PBEsol run on Sn3SiGe4 [Pmm2], In substituting for Sn (next to 2 Ge and 2 Sn), 1 in 12 finished: a-axis length = 4.119 angstrom, b-axis lattice constant = 4.253 angstrom, c-axis lattice parameter = 12.15 angstrom, doped-site bond distance d_avg, averaged over the 4 nearest neighbours = 2.679 angstrom, volumetric strain based on volume per atom = -0.294 %
DSH run on β-Sr2SiO4, point defect Ga_Si, sublattice concentration 1/4 (remark: doubtful) finished: calculated largest gap near EF = 4.597 eV
r2SCAN run on Hf3Zr4TiN8 [Cm], neutral Hf-on-Zr antisite (site 1 of 4), 48-atom cell, from the pure elements finished: E_f = 0.08 eV
HSE06 run on MgSn2Pb2Se5 [Cm, no. 8] finished: average volume per atom = 27.0 Å^3/atom